Q: What does HSE06 give for Bi3Li4MgSc in #160?
A: The calculated band gap is 0.35 eV.

Q: What does r2SCAN give for ErLiS2 in #186?
A: The volume is 20.1 Å³ per atom.

Task: estimate the r2SCAN+U result for Al2CrO4 in #141.
Answer: calculated least direct gap 1.53 eV

Q: What does PBE give for SSiV2 in #187?
A: The density is 5.01 g/cm³, the energy above competing phases is 132 meV/atom, the cohesive energy is 5.23 eV/atom and the states at Fermi level is 0.73 per eV per atom.

Q: What does r2SCAN give for Gd4Cd2As5 in P-3m1?
A: The volume is 24.7 Å³ per atom.

Task: estimate the r2SCAN result for La2O9Y4 in #12.
Answer: net magnetic moment 0.00 μB per atom

Task: estimate the r2SCAN result for F6InP in #166.
Answer: net magnetic moment 0.00 μB per atom

Task: estimate the rev-vdW-DF2 result for P2S4Se2Sn in #1.
Answer: formation energy -0.25 eV per atom

Task: estimate the derived from the RPA on the volume (on PBEsol's orbitals) result for rhombohedral LaAlO3 in R-3c.
Answer: density by the RPA 6.47 g/cm³
When it is measured, the density is 6.51 g/cm³ (rhombohedral perovskite).

Task: estimate the PET-OMat, harmonic, on a structure that the potential relaxed and DFT didn't result for Ba2Mn2O5 in #139.
Answer: lowest optical phonon at Γ (negative if imaginary) by a learned potential 92 cm⁻¹, highest phonon at Γ without the LO shift by a learned potential 511 cm⁻¹, lowest phonon among the waves that double the cell (negative if imaginary) by a learned potential 66 cm⁻¹, most imaginary phonon (negative, or 0 if there is none) by a learned potential 0 cm⁻¹, top of the phonon spectrum by a learned potential 511 cm⁻¹ and mean phonon frequency by a learned potential 229 cm⁻¹

Q: What does r2SCAN give for K2NaO4V in #37?
A: The density is 2.78 g/cm³ and the cohesive energy is 4.68 eV/atom.

Task: estimate the r2SCAN+D4 result for Br8Cd3La2O2 in #164.
Answer: volume 27.5 Å³ per atom